First-principles data

1. Zr6MnBi2(10-10) (P-62m, hexagonal): r²SCAN adsorption energy of H by r2SCAN -1.244 eV
2. ErNiSi2 (Cmcm), (131) surface: r²SCAN adsorption energy of H by r2SCAN -0.286 eV, adsorption energy of CO by r2SCAN -1.88 eV, adsorption energy of H less that of CO by r2SCAN 1.59 eV
3. ErAgPb(11-21) (P-62m, hexagonal): r²SCAN adsorption energy of H by r2SCAN -0.91 eV, adsorption energy of OOH by r2SCAN 1.085 eV, adsorption energy of H less that of OOH by r2SCAN -2.00 eV
4. metallic lithium(111) (Fm-3m, cubic), slab: large: r²SCAN adsorption energy of H by r2SCAN -0.545 eV